HSE06 (relaxed in HSE06) predicts that O₂ as a molecular interstitial in an amorphous oxide with cation composition Ga:Zn = 1:1 (remark: a learned potential made the glass; not checked against measurements; it may sooner change its charge at most sites; a lower hop is often missed; one hop doesn't show how mobile it is) has a standard deviation over sites beside voids of the lowest single-hop barrier (charge 0, O2 moves to another place) of 0.50 eV. HISS predicts that an O₂_i molecule in a-In-Ga-Zn-O at an In:Ga:Zn atomic ratio of 3:2:1 (remark: a learned potential made the glass; not checked against measurements; it may sooner change its charge at most sites; a lower hop is often missed; one hop doesn't show how mobile it is; the sites that gave a value needn't be typical) has a standard deviation over sites beside voids of the lowest single-hop barrier (charge 0, O2 moves to another place) of 0.45 eV.